Simulation summary

Within r2SCAN, Si_Hf–Nᵢ in m-hafnia (defect charge +2, C1 point symmetry) is found to have an average distance between the defect N atom and 2 neighboring O atoms of 1.316 Å, an average distance between the defect Si atom and 2 neighboring O atoms of 1.659 Å and a net spin magnetic moment of 1 Bohr magnetons.